| formula | case | theory | remark | result |
|---|---|---|---|---|
| Ti in place of one Al atom in the top plane of the Al-terminated Al3Ta(110) surface | - | rev-vdW-DF2 | this method missed its lab check on pure metals | formation energy of substitutional Ti on the Al site (referenced to the elemental solids) 1.16 eV; segregation energy relative to the equivalent site 5.3 Å below the surface (negative if this site is favored) 0.55 eV |
| B_Zr in ZrSi₂(021) (Si-terminated, site depth 4.6 Å) | axes c < a < b, B relaxes off the site | rev-vdW-DF2 | this method missed its lab check on pure metals; a host atom moved far off its site; metastable, as the impurity lies lower away from the site | energy change on replacing one zirconium atom with boron drawn from gaseous BH₃ less 3/2 H₂, the removed atom going to solid zirconium 4.46 eV |
| P in place of one Pd atom 1.9 Å below the Pd(100) surface | P relaxes off the site | BEEF-vdW on rescaled rev-vdW-DF2 geometries | the same calculation in rev-vdW-DF2 missed its lab check on pure metals | energy change on replacing one palladium atom with phosphorus drawn from gaseous PH₃ less 3/2 H₂, the removed atom going to solid palladium -1.40 eV; segregation energy relative to the equivalent site 3.9 Å below the surface (negative if this site is favored) -0.35 eV |
| Ag in place of one Ru atom 2.3 Å below the stepped Ru(10-15) surface | - | BEEF-vdW on rescaled rev-vdW-DF2 geometries | the same calculation in rev-vdW-DF2 missed its lab check on pure metals | formation energy of substitutional Ag on the Ru site (referenced to the elemental solids) 1.92 eV; segregation energy relative to the equivalent site 3.9 Å below the surface (negative if this site is favored) 0.14 eV |
| single As-for-Ru substitution 4.2 Å under the mixed Al–Ru termination of RuAl(110) | - | rev-vdW-DF2 | this method missed its lab check on pure metals | energy change on replacing one ruthenium atom with arsenic drawn from gaseous AsH₃ less 3/2 H₂, the removed atom going to solid ruthenium 0.45 eV |
| P-substituted W(110) (one host atom replaced in the top layer) | - | BEEF-vdW on rescaled rev-vdW-DF2 geometries | the same calculation in rev-vdW-DF2 missed its lab check on pure metals | energy change on replacing one tungsten atom with phosphorus drawn from gaseous PH₃ less 3/2 H₂, the removed atom going to solid tungsten -1.31 eV; segregation energy relative to the equivalent site 4.4 Å below the surface (negative if this site is favored) -2.51 eV |
| Sn in place of one Si atom 3.1 Å below the Ni-terminated δ-Ni2Si(100) surface | axes b < a < c | r2SCAN+rVV10 on rescaled rev-vdW-DF2 geometries | the same calculation in rev-vdW-DF2 missed its lab check on pure metals; the clean slab may be magnetic | Sn-for-Si substitution energy vs. α-Sn(s) and Si(s) 1.93 eV |
| O in place of one Si atom 2.7 Å below the Si-terminated hexagonal MoSi2(10-11) surface | O relaxes off the site | RPBE on rescaled rev-vdW-DF2 geometries | the same calculation in rev-vdW-DF2 missed its lab check on pure metals; metastable, as the impurity lies lower away from the site | ΔE for host + H₂O(g) → host with O replacing one Si + H₂(g) + Si(s) 2.60 eV; segregation energy relative to the equivalent site 4.5 Å below the surface (negative if this site is favored) -0.84 eV |
| Si-terminated MnP-type RhSi(011) with S substituted for one Rh atom 3.3 Å below the surface | axes b < a < c | RPBE on rescaled rev-vdW-DF2 geometries | the same calculation in rev-vdW-DF2 missed its lab check on pure metals | ΔE for host + H₂S(g) → host with S replacing one Rh + H₂(g) + Rh(s) 3.19 eV |
| C in place of one Al atom in the top plane of the Al-terminated Al3Ti(110) surface | C relaxes off the site | RPBE on rescaled rev-vdW-DF2 geometries | the same calculation in rev-vdW-DF2 missed its lab check on pure metals | E_sub (C from CH₄(g) − 2 H₂(g), Al to Al(s)) 3.36 eV; segregation energy relative to the equivalent site 5.4 Å below the surface (negative if this site is favored) -0.40 eV |
| Si-terminated NiSi₂(111) slab with Sb substituted at one Si site 3.0 Å below the surface | - | r2SCAN+rVV10 on rescaled rev-vdW-DF2 geometries | the same calculation in rev-vdW-DF2 missed its lab check on pure metals | energy change on replacing one silicon atom with antimony drawn from gaseous SbH₃ less 3/2 H₂, the removed atom going to solid silicon 0.68 eV; segregation energy relative to the equivalent site 4.6 Å below the surface (negative if this site is favored) -0.05 eV |
| ferromagnetic Ni(111) slab with one Cl-for-Ni substitution 4.0 Å below the surface | - | r2SCAN+rVV10 on rescaled rev-vdW-DF2 geometries | the same calculation in rev-vdW-DF2 missed its lab check on pure metals | ΔE_sub for μ(Cl) = E(HCl gas) − ½ E(H₂ gas) and μ(Ni) = E(FM solid Ni) 3.21 eV |
| stepped Mo(321) with one Mo atom at a depth of 2.3 Å replaced by Ti | - | r2SCAN+rVV10 on rescaled rev-vdW-DF2 geometries | the same calculation in rev-vdW-DF2 missed its lab check on pure metals | formation energy of substitutional Ti on the Mo site (referenced to the elemental solids) -0.96 eV; segregation energy relative to the equivalent site 4.0 Å below the surface (negative if this site is favored) -0.10 eV |
| Ag_W substitutional defect in amorphous W₃₆Si₁₄N₅₀ | mean over sites | PBEsol on r2SCAN geometries | not checked against measurements; a learned potential made the glass; the glass settled further at some sites | substitutional formation energy referenced to bulk Ag and bulk W 1.37 eV |
| phosphorus replacing one silicon atom 4.6 Å beneath the C54-phase TiSi₂(131) surface terminated by silicon and titanium | axes a < b < c | RPBE on rescaled rev-vdW-DF2 geometries | the same calculation in rev-vdW-DF2 missed its lab check on pure metals | energy change on replacing one silicon atom with phosphorus drawn from gaseous PH₃ less 3/2 H₂, the removed atom going to solid silicon -0.25 eV |
| single Ni-for-Co substitution 3.0 Å under the mixed Co–Si termination of CoSi(100) | - | r2SCAN+rVV10 on rescaled rev-vdW-DF2 geometries | the same calculation in rev-vdW-DF2 missed its lab check on pure metals; the slab may have a lower magnetic state; the clean slab may be magnetic | substitution energy (Ni taken from ferromagnetic solid Ni, Co returned to ferromagnetic solid Co) -0.14 eV |